Calculations on ScIn₂N₃ in #156 with DFT-PBEsol (remark: doubtful) yield a mean high-frequency relative permittivity of 8.237 and a directionally averaged long-wavelength refractive index of 2.870.

Calculations on KBrCl₂ in #166 with vdW-DF-cx yield a θ_D from elastic constants of 156.6 K.

With DFT (r2SCAN), we obtain for CaMg₂PAs in #156 a theoretical smallest direct gap of 2.693 eV.

Calculations on Hg4S3Se in I4/mmm with DFT (r2SCAN) yield a density of electronic states g(E) within roughly 0.2 eV on either side of the Fermi level of 0.432 states/eV per atom.

With PET-OMAD-S (machine-learned potential), we obtain for CdPb₅Se₃Te₃ in #156 a polycrystalline shear modulus in the Voigt-Reuss-Hill approximation of 6.70 GPa, a modulus of elasticity (Hill average) of 18.92 GPa, a stiffness matrix element C11 of 48.02 GPa, a stiffness matrix element C12 of 46.54 GPa, a stiffness matrix element C13 of 10.70 GPa and a stiffness matrix element C33 of 87.67 GPa.

Calculations on CdZn₂Ga in #123 with DFT-PBEsol yield a direction-averaged Drude plasma frequency of 9.007 eV, a free-carrier plasma energy in the ab plane of 9.932 eV, a ħω_p,c of 6.787 eV, a ⟨ρλ⟩ (orientational average) of 8.502 10⁻¹⁶ Ω m², a basal-plane ρλ of 7.284 10⁻¹⁶ Ω m² and a c-axis resistivity–mean free path product of 12.78 10⁻¹⁶ Ω m².

With DFT-PBEsol, we obtain for InSnSb in F-43m (remark: without LO-TO splitting) a maximum zone-center phonon frequency (no LO-TO splitting) of 89 cm⁻¹.

With hybrid DFT (HSE06), we obtain for Ag₂GaBSeS₃ in #1 an ω_max(Γ) of the simulation cell of 640.3 cm⁻¹ and a ΔE_mix vs. I-4 Ag₂GaBS₄ and I-4 Ag₂GaBSe₄ of 2.271 meV per atom.